| compound | space group | system | functional | remark | result |
|---|---|---|---|---|---|
| argutite (germania) | - | N_O–Hᵢ | HSE06 | N_O–H_i(+6) can rearrange into a lower defect; N_O–H_i(+6) may not be converged; N_O–H_i(+4) may not be converged; the host may rearrange around N_O–H_i(+6) | transition level above valence band (+6/+4) 0.10 eV; transition level below conduction band (+6/+4) 3.64 eV |
| AgIn₃P₂Se₂ | P-4m2 | N_Se | r²SCAN+rVV10 with HSE06 band edges | - | transition level above valence band (0/-1) 0.65 eV; transition level below conduction band (0/-1) 0.29 eV |
| Ag₇TaS₆ | Pc | Vac_Ag, site 2a at 0.62 0.21 0.8 | r²SCAN with HSE06 band edges | - | transition level above valence band (0/-1) 0.07 eV; transition level below conduction band (0/-1) 1.62 eV |
| MgZn2O3 | Imm2 | Li on Mg's site | DD-RSH-CAM | further charges may be stable | transition level above valence band (0/-1) 1.87 eV; transition level below conduction band (0/-1) 3.04 eV |
| strontium dialuminate (SrAl₄O₇) | C2/c | N_O, site 8f at 0.19 0.45 0.1 | r²SCAN with HSE06 band edges | - | transition level above valence band (0/-1) 2.21 eV; transition level below conduction band (0/-1) 3.33 eV |
| wurtzite GaN | P63mc | Zn on Ga's site next to a vacancy of Ga | r2SCAN | Zn_Ga–v_Ga(0) can rearrange into a lower defect; the host may rearrange around Zn_Ga–v_Ga(0); Zn_Ga–v_Ga can rearrange into a lower defect | transition level above valence band (0/-1) 0.41 eV |
| YAgTe₂ | P-42₁m | Fe_Y | r²SCAN+rVV10 with HSE06 band edges | further charges may be stable | transition level above valence band (0/-1) 0.25 eV; transition level below conduction band (0/-1) 1.19 eV; transition level above valence band (-1/-2) 1.30 eV; transition level below conduction band (-1/-2) 0.15 eV |
| monoclinic HfO2 | P21/c | Sc on Hf's site next to a vacancy of O | PBE0 | - | transition level above valence band (+2/+1) 0.62 eV; transition level above valence band (+1/0) 4.42 eV; transition level above valence band (0/-1) 4.91 eV; transition level above valence band (-1/-2) 5.97 eV |
| orthorhombic Sr₂ScGaO₅ | - | Si_Ga | HSE06 | - | transition level above valence band (+1/-1) 3.88 eV; transition level below conduction band (+1/-1) 0.62 eV |
| rhombohedral Bi2Se3 | R-3m | N on Se's site, site 6c at 0 0 0.21 | r²SCAN+rVV10 with HSE06 band edges | further charges may be stable | transition level above valence band (+3/-1) 0.04 eV; transition level below conduction band (+3/-1) 0.78 eV |
| 4H-silicon carbide | - | C_Si–Si_C | r2SCAN | - | transition level above valence band (+1/0) 0.11 eV |
| rutile tin dioxide | P4₂/mnm | N_O–Hᵢ | HSE06 | N_O–H_i(+5) may not be converged; the host may rearrange around N_O–H_i(+5) | transition level above valence band (+5/+2) 0.49 eV; transition level below conduction band (+5/+2) 2.35 eV |